RbGaSbH [P3m1], Si incorporated on the Sb sublattice, 1 out of 9
functional: DFT (LDA)
remark: doubtful: it includes the strain energy of another functional's geometry
substitution energy: 1.65 eV

Hf3Ta2S5Se5 [P3m1], I incorporated on the S sublattice (site 1 of 5), 1 out of 15
functional: DFT (LDA)
remark: doubtful: it includes the strain energy of another functional's geometry
substitution energy: 0.31 eV

ordered Fe3Sn0.5Si0.5 [P4/mmm], Ge incorporated on the Sn sublattice, 1 out of 4
functional: MACE-MPA-0 (machine-learned potential)
substitution energy: -0.74 eV

intermetallic Au4Cu3Zn [C2/m], Ni incorporated on the Cu sublattice (next to 8 Au and 4 Zn), 1 out of 12
functional: PET-OMat-S (machine-learned potential)
substitution energy: 0.15 eV

ZrSiS [P4/nmm], Sb substituting for Si, 1 in 8
functional: DFT-PBEsol
substitution energy: 1.38 eV

Ga3AlPAs3 [Pc], Hg substituting for Al, 1 in 4
functional: TM
remark: doubtful: it includes the strain energy of another functional's geometry
substitution energy: 1.40 eV

wurtzite BP, Sb incorporated on the B sublattice, 1 out of 36
functional: DFT-r2SCAN
remark: doubtful
substitution energy: 6.99 eV

Cs2AgBiBr6 [Fm-3m], Sb substituting for Bi, 1 in 4
functional: SevenNet-l3i5+D3(BJ) (machine-learned potential)
substitution energy: 0.47 eV

tetragonal Fe2B, Au incorporated on the Fe sublattice, 1 out of 16
functional: MACE-MPA-0 (machine-learned potential)
substitution energy: 2.16 eV

rocksalt NbC, S incorporated on the C sublattice, 1 out of 27
functional: DFT-PBEsol
remark: doubtful
substitution energy: 0.50 eV

CoPd5 [R32], Ru substituting for Co, 1 in 4
functional: SevenNet-l3i5 (machine-learned potential)
substitution energy: 0.45 eV

intermetallic Ir3Co [P-6m2], Ni incorporated on the Co sublattice, 1 out of 9
functional: DFT-PBEsol
substitution energy: 0.16 eV

rock-salt SnSe [Fm-3m], Zn substituting for Sn, 1 in 16
functional: vdW-DF3-opt2
substitution energy: 0.38 eV

manganese tin oxide Mn2Sn3O8 [C2/m], N incorporated on the O sublattice (next to 3 Sn), 1 out of 16
functional: N12
remark: doubtful: it includes the strain energy of another functional's geometry
substitution energy: 3.57 eV

Ga5AlP2As4 [Pmm2], Si substituting for Ga (site 4 of 5), 1 in 10
functional: TPSS
remark: doubtful: it includes the strain energy of another functional's geometry
substitution energy: 1.42 eV

Mo2GaC MAX phase [P63/mmc], Pd substituting for Ga, 1 in 8
functional: PET-OMat-S (machine-learned potential)
substitution energy: 0.48 eV

InAlS2 [Ima2], Zn substituting for Al, 1 in 8
functional: DFT-PBEsol
substitution energy: 1.46 eV

intermetallic La3RuIn [R3c], Mg incorporated on the In sublattice, 1 out of 6
functional: DFT-r2SCAN
substitution energy: 1.38 eV

intermetallic SrLa5Au6 [C2/m], Pt incorporated on the Au sublattice (next to 6 Au, 6 La and 2 Sr), 1 out of 18
functional: PET-MAD-S 1.6 (machine-learned potential)
substitution energy: -0.73 eV

BaAgSbSe3 [P2_1/m], Pb incorporated on the Sb sublattice, 1 out of 4
functional: DFT-HSE06
remark: doubtful: it includes the strain energy of another functional's geometry
substitution energy: -0.15 eV

calcium iridium aluminum silicide CaIrAl4Si2 [P4/mmm], Pb incorporated on the Si sublattice, 1 out of 8
functional: DFT (LDA)
substitution energy: 1.19 eV

hP12-WB2 [P6_3/mmc], F incorporated on the B sublattice (site 3 of 3), 1 out of 32
functional: DFT-r2SCAN
substitution energy: 1.54 eV

GeS2 [I-42d], Mn incorporated on the Ge sublattice, 1 out of 10
functional: DFT-PBEsol
substitution energy: 0.83 eV

sodium calcium vanadium oxide NaCaVO4 [Cmcm], Nb incorporated on the vanadium sublattice, 1 out of 4
functional: DFT-PBEsol
substitution energy: -0.12 eV

tetragonal YSi2, Pb incorporated on the Si sublattice, 1 out of 20
functional: OFR2
remark: doubtful: it includes the strain energy of another functional's geometry
substitution energy: 1.44 eV

tetradymite-type Sb2SeTe2 [R-3m], Ga incorporated on the Sb sublattice, 1 out of 14
functional: r2SCAN+D3(BJ)
substitution energy: -0.17 eV

intermetallic TiRu2Ni2Al3 [Cm], Mo incorporated on the Ti sublattice, 1 out of 4
functional: PET-OMAD-S (machine-learned potential)
substitution energy: 2.09 eV

calcium molybdenum oxide CaMo2O4 [Imma], Cr incorporated on the Mo sublattice, 1 out of 8
functional: DFT-r2SCAN
substitution energy: -1.55 eV

magnesium beryllium cadmium sulfide Mg2BeCdS4 [R3m], Ag incorporated on the Cd sublattice (site 1 of 2), 1 out of 6
functional: SevenNet-0+D3(BJ) (machine-learned potential)
substitution energy: 1.39 eV

vanadium oxide VO3 [C2/m], F incorporated on the O sublattice (site 4 of 6), 1 out of 24
functional: HSE06+D3(BJ)
remark: doubtful: it includes the strain energy of another functional's geometry
substitution energy: -0.62 eV

Mg2Ir5GaB2 [P4/mbm], Co substituting for Ir (4-fold site), 1 in 20
functional: DFT-PBEsol
substitution energy: 0.27 eV

BeZnGe2N4 [I-4], Ga incorporated on the Ge sublattice (site 2 of 2), 1 out of 10
functional: MS-B86bl
remark: doubtful: it includes the strain energy of another functional's geometry
substitution energy: 1.26 eV